Computed values

F₆ScY (space group #225) by r²SCAN → calculated density 2.79 g/cm3, formation energy with respect to competing phases 53 meV atom⁻¹, atomisation energy per atom 6.00 eV per atom
Mn₃Pd₇ (space group #12) by r²SCAN → calculated density 10.17 g/cm3, formation energy with respect to competing phases 8 meV atom⁻¹, atomisation energy per atom 4.25 eV per atom, N(EF) 0.51 per eV per atom
CrLi₇N₄ (space group #215) by r²SCAN → calculated density 2.41 g/cm3, formation energy with respect to competing phases 47 meV atom⁻¹, atomisation energy per atom 3.49 eV per atom, N(EF) 0.23 per eV per atom
Ca3CuNi2N3 (space group Cccm) by r²SCAN → calculated density 4.27 g/cm3, atomisation energy per atom 4.48 eV per atom